DFT results

rhombohedral ZrSnCl6 [R-3, rhombohedral] by r²SCAN+rVV10 → me* 0.84 m_0
orthorhombic Si [P2221, orthorhombic] by r2SCAN meta-GGA → me* 0.33 m_0 [experimental value: Si (phase not stated): electron mass 0.19 m_e (lowest value of the anisotropic mass)]
SrCaIrZn [R3m] by r²SCAN+rVV10 → elastic tensor component C11 85.1 GPa, elastic tensor component C12 46.1 GPa, elastic tensor component C13 12.8 GPa, elastic tensor component C33 26.9 GPa, elastic tensor component C44 6.6 GPa, elastic tensor component C14 2.3 GPa
monoclinic RbTl2In3Br6 [C2/m, monoclinic] by r²SCAN+rVV10 → principal component of the electric field gradient at the rubidium site -1.07 ×10²¹ V/m², asymmetry parameter of the electric field gradient at Rb 0.99, unsigned quadrupole coupling constant (QCC) of Rb 3.44 MHz, frequency of the uppermost Rb NQR line 1.98 MHz, principal component of the electric field gradient at the thallium site -1.44 ×10²¹ V/m², asymmetry parameter of the electric field gradient at Tl 0.24